Calculated properties

According to BEEF-vdW on rev-vdW-DF2 geometries, an ordered monolayer of the carboxylic acid C13H26O2 (R-COOH → RCOO* + ½ H2, R = dodecyl) on clean Cu(100) (3.94 molecules/nm², 1 per cell) (remark: not checked against measurements) has a reaction energy per molecule (from the uncoated surface and the gas, negative if favourable) of -1.33 eV and a work function of the uncoated surface of 4.73 eV.

According to optB88-vdW on rev-vdW-DF2 geometries, an ordered monolayer of the phosphonic acid C18H39O3P (R-PO(OH)2 → RPO3* + H2, R = octadecyl) on clean W(110) (4.04 molecules/nm², 2 per cell) (remark: not checked against measurements) has a reaction energy per molecule (from the uncoated surface and the gas, negative if favourable) of -5.55 eV.

According to BEEF-vdW on rev-vdW-DF2 geometries, an ordered monolayer of the carboxylic acid C13H26O2 (R-COOH → RCOO* + H*, R = dodecyl, H* on a surface anion) on TiO2(101) (anatase, clean surface) (5.17 molecules/nm², 2 per cell) (remark: not checked against measurements) has a reaction energy per molecule (from the uncoated surface and the gas, negative if favourable) of -1.64 eV.

According to r²SCAN+rVV10 on rev-vdW-DF2 geometries, an ordered monolayer of the thiol C11H24S (R-SH → RS* + H*, R = undecyl, H* on a surface anion) on (001) face of bare monoclinic HfO2 (2.53 molecules/nm², 2 per cell) (remark: not checked against measurements; includes a rearrangement of the surface) has a reaction energy per molecule (from the uncoated surface and the gas, negative if favourable) of -2.66 eV.